Computed values

formula  space group  system  theory  remark  result
Cd3ZnS4  P-43m  +0.5% biaxial strain in the (001) plane  PET-OMat-S (machine-learned potential)  -  E(ε) − E(0) 0.227 meV per atom; average of the two in-plane principal stresses (tension taken as positive) 0.293 GPa
tetragonal GaSb (gallium(III) antimonide)  #119  -1.5% [110] uniaxial strain  LDA  doubtful  E(ε) − E(0) 2.241 meV per atom
beta-iron monoboride  -  -1.5% equibiaxial strain in (001)  PBE  doubtful  E(ε) − E(0) 6.134 meV per atom
Co3NiSi8  I4/mmm  +2% biaxial strain in the (001) plane, other dimensions held  GFN1-xTB (tight binding)  -  E(ε) − E(0) 10.14 meV per atom; average of the two in-plane principal stresses (tension taken as positive) 5.431 GPa